DFT results

Calculations on CuScSi [Pnma, No. 62] (DFT-r2SCAN optimised structure, b_0 < a_0 < c_0) with LAK yield a Fermi velocity averaged over the Fermi surface of 3.18 ×10⁵ m/s. With HSE06 hybrid DFT, we obtain for SnPd5P [P4/mmm, No. 123] (r2SCAN-relaxed structure) a Fermi velocity averaged over the Fermi surface of 7.39 ×10⁵ m/s. Calculations on Al2BaSi2 [Pnma, No. 62] (DFT-r2SCAN optimised structure, b_0 < a_0 < c_0) with LAK (remark: its Fermi surface is small, so slight doping could change this greatly) yield a Fermi velocity averaged over the Fermi surface of 3.03 ×10⁵ m/s. With GGA-PBEsol, we obtain for Cu2TiAl [Fm-3m] (r2SCAN structure) a Fermi velocity averaged over the Fermi surface of 5.16 ×10⁵ m/s. Calculations on Pt2LuSi [Pnma, No. 62] (r2SCAN-optimized geometry, lattice parameters a > b > c) with r2SCAN with spin–orbit coupling yield a Fermi velocity averaged over the Fermi surface of 4.20 ×10⁵ m/s. Calculations on LaMg2Pd [Cmcm] (r2SCAN structure, axes a < c < b) with r2SCAN with spin–orbit coupling yield a Fermi velocity averaged over the Fermi surface of 4.42 ×10⁵ m/s. With HSE06 hybrid DFT, we obtain for Au2YSi2 [I4/mmm, No. 139] (r2SCAN-relaxed structure) a Fermi velocity averaged over the Fermi surface of 9.75 ×10⁵ m/s. Calculations on Pb2Ag5O6 [P-31m, No. 162] (r2SCAN-relaxed structure) with GGA-PBEsol yield a Fermi velocity averaged over the Fermi surface of 5.45 ×10⁵ m/s. Calculations on Nb5Sb4 [I4/m] (r2SCAN structure) with HSE06 hybrid DFT yield a Fermi velocity averaged over the Fermi surface of 4.34 ×10⁵ m/s. Calculations on Au3Y [Pmmn, No. 59] (at the r2SCAN equilibrium geometry, lattice constants ordered a < c < b) with HSE06 hybrid DFT yield a Fermi velocity averaged over the Fermi surface of 8.73 ×10⁵ m/s. With r2SCAN with spin–orbit coupling, we obtain for CsCl-type OsHf (r2SCAN-relaxed structure) a Fermi velocity averaged over the Fermi surface of 8.53 ×10⁵ m/s. With r2SCAN meta-GGA, we obtain for LiPdH [P4/mmm] (r2SCAN structure) a Fermi velocity averaged over the Fermi surface of 10.4 ×10⁵ m/s. Calculations on cubic Cu5Lu (r2SCAN-relaxed structure) with HSE06 hybrid DFT yield a Fermi velocity averaged over the Fermi surface of 5.70 ×10⁵ m/s. Calculations on GaMg2 [P-62c, No. 190] (r2SCAN-relaxed structure) with LAK yield a Fermi velocity averaged over the Fermi surface of 7.36 ×10⁵ m/s. With r2SCAN with spin–orbit coupling, we obtain for Pd4La3Ge4 [Immm, No. 71] (r2SCAN-optimized geometry with lattice parameters a < b < c) a Fermi velocity averaged over the Fermi surface of 4.15 ×10⁵ m/s. Calculations on h-RuZrAs (r2SCAN-relaxed structure) with r2SCAN with spin–orbit coupling yield a Fermi velocity averaged over the Fermi surface of 2.66 ×10⁵ m/s.